DFT results

According to r2SCAN+rVV10 with HSE06 band edges, Ca-ended orthorhombic perovskite-structured CaTiO3 (010) covered by Sn (100) has a Schottky barrier height for electrons of 0.83 eV.

According to r2SCAN with HSE06 band edges, the interface between RhSi and Si (110), with In segregation (remark: this method failed its lab check) has a Schottky barrier height for electrons of 0.68 eV and a Schottky barrier height for holes of 0.43 eV.

At the r2SCAN with HSE06 band edges level, Rh2Sn on ZnO(000-1) (remark: this method failed its lab check) shows a Schottky barrier height for electrons of 0.43 eV and a Schottky barrier height for holes of 2.07 eV.

At the r2SCAN with HSE06 band edges level, the interface between C49-TiSi2 and ZnSe (001) (remark: this method failed a lab check: a barrier's change between two contacts on one III–V crystal; this method failed a lab check: a barrier's change between two nitrides or other such compounds on Si or Ge) shows a Schottky barrier height for electrons of 0.87 eV and a Schottky barrier height for holes of 1.42 eV.

At the r2SCAN+rVV10 with HSE06 band edges level, an orthorhombic TiGe2 (111) contact on cubic Mg2Sn (110) (remark: this method failed a lab check: a barrier's change between two metals on one substrate) shows a Schottky barrier height for electrons of 0.19 eV and a Schottky barrier height for holes of -0.15 eV.

At the DFT-HSE06 level, (110)-oriented PtSi contact on (111)-oriented silicon, with tin substituted for silicon at the interface (1.3×10¹⁴ cm⁻²) (remark: an idealized interface; the same calculation in r2SCAN failed its lab check) shows an n-type SBH of 0.53 eV and a SBH for holes of 0.62 eV.

At the r2SCAN with hybrid band edges level, a 4H-SiC channel with an a-Ca0.7Zr0.3O1.3 dielectric (remark: a learned potential made the glass; this method failed a lab check: barrier for electrons) shows a conduction band offset (insulator minus the semiconductor) of -0.135 eV.

At the r2SCAN+rVV10 with HSE06 band edges level, an orthorhombic ZrSi (010) contact on cubic La2Hf2O7 (110) (remark: this method failed a lab check: a barrier's change between two metals on one substrate) shows a Schottky barrier height for electrons of 2.29 eV and a Schottky barrier height for holes of 3.61 eV.